Computed values

Task: estimate the r²SCAN, by a search for non-collinear orders result for cubic antiperovskite Mn3CuN.
Answer: net moment with spins free to turn 6.29 μB per formula unit

Task: estimate the r²SCAN+U, by a search for non-collinear orders result for Ca2MnTiO5 (Ima2).
Answer: net moment with spins free to turn 0.00 μB per formula unit

Q: What does r²SCAN+U, by a search for non-collinear orders give for RbNiAsO4 (R-3, #148)?
A: The net moment with spins free to turn is 0.00 μB per formula unit.

Q: What does r²SCAN+U, by a search for non-collinear orders give for MgNi4O8 (R-3m)?
A: The net moment with spins free to turn is 0.00 μB per formula unit.

Q: What does r²SCAN+U, by a search for non-collinear orders give for HgFe2O4 (Fd-3m, #227)?
A: The net moment with spins free to turn is 0.00 μB per formula unit.

Q: What does r²SCAN, by a search for non-collinear orders give for CoNb3S6 (P6322, #182)?
A: The net moment with spins free to turn is 0.00 μB per formula unit.

Q: What does r²SCAN, by a search for non-collinear orders give for MnIrSi (Pnma, #62)?
A: The net moment with spins free to turn is 0.00 μB per formula unit.